formula & space group & system & method & remark & surface formation energy [J/m²] \\
\hline
Rb3Li2I5 & Immm & (010) surface, 9.1 Å film & PBEsol & doubtful: the cells may differ in a second way, such as a distortion that only some of them made, so their differences needn't come from the stated change & 0.12 \\